{"compound": "Co4NiCu2", "space_group": "R3m", "system": "(11-20) facet, 4.9-Å-thick slab", "method": "PBEsol", "remark": "doubtful", "degree of spin polarisation around E_F [%]": -65.42}
{"compound": "VMo2TaS8", "space_group": "Pmm2", "system": "Cr replacing Mo (Cr_Mo) (site 2 of 2), 1-in-4 replacement", "method": "r2SCAN+D3(BJ)", "degree of spin polarisation around E_F [%]": -23.98, "total magnetization of the cell [Bohr magnetons]": 2.593, "maximum site-projected spin moment [Bohr magnetons]": 1.966}
{"compound": "TaMn2Si", "space_group": "Fm-3m", "method": "HSE12", "degree of spin polarisation around E_F [%]": -99.99}
{"compound": "Heusler MnCo2Si", "space_group": "Fm-3m", "method": "WC", "remark": "doubtful: the average over energy may be far from the value at the Fermi level itself, and can even change the other way", "degree of spin polarisation around E_F [%]": 71.30}
{"compound": "cubic BaMoO3", "system": "Mn replacing Mo (Mn_Mo), 1-in-8 replacement", "method": "r2SCAN+rVV10", "remark": "doubtful", "degree of spin polarisation around E_F [%]": -1.72}
{"compound": "MnPdTe4", "system": "(010) film, ~8 Å thick ({11-20} of the parent hexagonal lattice), outermost Mn replaced by Cd", "method": "r2SCAN", "remark": "doubtful", "degree of spin polarisation around E_F [%]": 7.69}
{"compound": "FeIr3", "space_group": "Pm-3m", "system": "Pt replacing Ir (Pt_Ir), x_Pt = 16.7%", "method": "PBEsol", "degree of spin polarisation around E_F [%]": 12.73, "total magnetization of the cell [Bohr magnetons]": 6.433}
{"compound": "La2Mn3RhP4", "space_group": "P-4m2", "system": "Cu replacing Mn (Cu_Mn) (site 3 of 3), 1-in-9 replacement", "method": "mBEEF", "degree of spin polarisation around E_F [%]": -5.69, "maximum site-projected spin moment [Bohr magnetons]": 3.612}
{"compound": "Ti2In5", "system": "(100) film, ~10 Å thick, outermost In replaced by Zn", "method": "HSE12s", "degree of spin polarisation around E_F [%]": -14.51, "maximum site-projected spin moment [Bohr magnetons]": 1.563}
{"compound": "MgV2Ga4", "space_group": "I4/mmm", "system": "Ta replacing vanadium (Ta_V), 1-in-8 replacement", "method": "r2SCAN+D3(BJ)", "remark": "doubtful", "degree of spin polarisation around E_F [%]": -0.45, "total magnetization of the cell [Bohr magnetons]": 0.592, "maximum site-projected spin moment [Bohr magnetons]": 1.991}
{"compound": "Fe5Ni7", "space_group": "C2/m", "method": "HSE06", "remark": "doubtful: the cells may be in different spin or electronic states, so their differences needn't come from the stated change", "degree of spin polarisation around E_F [%]": -44.59, "maximum site-projected spin moment [Bohr magnetons]": 3.246}
{"compound": "SrCoGe2", "space_group": "R-3m", "system": "(11-20) facet, 4.0-Å-thick slab", "method": "HSE06", "remark": "doubtful", "degree of spin polarisation around E_F [%]": 43.90}
{"compound": "Fr2CuF6", "space_group": "Fm-3m", "system": "neutral F interstitial, 36-atom cell", "method": "PBEsol", "degree of spin polarisation around E_F [%]": 77.32, "total magnetization of the cell [Bohr magnetons]": 3, "maximum site-projected spin moment [Bohr magnetons]": 0.478}
{"compound": "Cu3Au-type MnPt3", "system": "Nb replacing Mn (Nb_Mn), 1-in-8 replacement", "method": "r2SCAN", "degree of spin polarisation around E_F [%]": 15.66, "total magnetization of the cell [Bohr magnetons]": 31.92, "maximum site-projected spin moment [Bohr magnetons]": 4.189}
{"compound": "CrFeIr2", "space_group": "Pmm2", "system": "neutral Ir on the Cr site (Ir_Cr), supercell of 32 atoms", "method": "PBEsol", "remark": "doubtful", "degree of spin polarisation around E_F [%]": -0.01, "total magnetization of the cell [Bohr magnetons]": 1.584, "maximum site-projected spin moment [Bohr magnetons]": 1.637}
{"compound": "Sr5Ir3O12", "space_group": "P-62m", "system": "Ru replacing Ir (Ru_Ir), 1-in-6 replacement", "method": "PBEsol", "degree of spin polarisation around E_F [%]": 7.52, "total magnetization of the cell [Bohr magnetons]": 0.231, "maximum site-projected spin moment [Bohr magnetons]": 1.006}
{"compound": "Co3Al2Si", "space_group": "P4/mmm", "system": "(110) facet, 3.9-Å-thick slab", "method": "PBEsol", "remark": "doubtful", "degree of spin polarisation around E_F [%]": -24.50}
{"compound": "L12 FePd3", "system": "(311) facet, 4.6-Å-thick slab", "method": "AM05", "remark": "doubtful", "degree of spin polarisation around E_F [%]": -44.64}
{"compound": "VTe4", "space_group": "P4/nbm", "system": "sheet, 1 ML", "method": "rVV10", "remark": "doubtful", "degree of spin polarisation around E_F [%]": 14.87}
{"compound": "InCrO2", "space_group": "R-3m", "system": "(11-20) facet, 9.0-Å-thick slab", "method": "PBEsol", "degree of spin polarisation around E_F [%]": 63.32, "maximum site-projected spin moment [Bohr magnetons]": 2.386}
{"compound": "Mg2CeSi2", "space_group": "P4/mmm", "method": "PBEsol", "degree of spin polarisation around E_F [%]": 30.87, "maximum site-projected spin moment [Bohr magnetons]": 0.368}
{"compound": "FeCo3Ge", "space_group": "Cmcm", "system": "(001) facet, 4.0-Å-thick slab", "method": "optB88-vdW", "remark": "doubtful", "degree of spin polarisation around E_F [%]": -54.03}
{"compound": "NiI3", "space_group": "R-3", "system": "sheet, number of layers: 2", "method": "LDA", "degree of spin polarisation around E_F [%]": 74.34, "maximum site-projected spin moment [Bohr magnetons]": 0.696}
{"compound": "full-Heusler MnCo2Sn", "system": "Rh replacing Co (Rh_Co), 1-in-16 replacement", "method": "LDA", "remark": "doubtful: the average over energy may be far from the value at the Fermi level itself, and can even change the other way", "degree of spin polarisation around E_F [%]": 26.97}